a free-standing (-111) film of 6 cation layers cut from monoclinic (P21/c) HfO2 (bare) was studied in r2SCAN+rVV10 (remark: not checked against measurements; the k-mesh can miss a band edge), where its electron affinity measured from the bulk E_C to the mean of the two surface vacuum levels equals 2.73 eV.
Within HSE06 on r2SCAN+rVV10 geometries, a free-standing (010) slab of monoclinic (P21/c) ZrO₂ with 3 cation layers (clean surface) (remark: not checked against measurements; it may have no barrier to the lower form; only metastable; the k-mesh can miss a band edge) is found to have an electron affinity measured from the bulk E_C to the mean of the two surface vacuum levels of 3.70 eV.
Within HSE06 on r2SCAN+rVV10 geometries, a vacuum-separated Hf₀.₅Zr₀.₅O₂ (001) slab containing 6 cation planes and constructed from the non-centrosymmetric orthorhombic structure (space group Pca2_1) (polar axis along c, alternating Hf and Zr planes, 1 OH⁻ adsorbed on the positive surface and 1 H⁺ on the negative surface per 26 Å² cell) (remark: not checked against measurements; sensitive to the arrangement of H; the k-mesh can miss a band edge) is found to have an E_vac − E_CBM(bulk) at the positive polar face of 1.85 eV and an E_vac − E_CBM(bulk) at the negative polar face of 1.65 eV.
the 4-cation-layer unsupported (101) slab of anatase TiO₂ (space group I41/amd) (clean surface) was studied in HSE06 on r2SCAN+rVV10 geometries (remark: not checked against measurements; the k-mesh can miss a band edge), where its electron affinity measured from the bulk E_C to the mean of the two surface vacuum levels equals 4.81 eV.
Within one-shot HSE06 on r2SCAN+rVV10 orbitals and geometries, a substrate-free SnO₂ film (tetragonal rutile, P42/mnm) with (100) orientation and 6 layers of cations (2×1 slab, coverage of 2 HCl per 30 Å² on each face) (remark: not checked against measurements; sensitive to the arrangement of H; a one-shot gap may be too wide; the k-mesh can miss a band edge) is found to have an electron affinity χ (two-surface average) of 5.95 eV and a calculated band gap (counting any surface states) of 2.06 eV.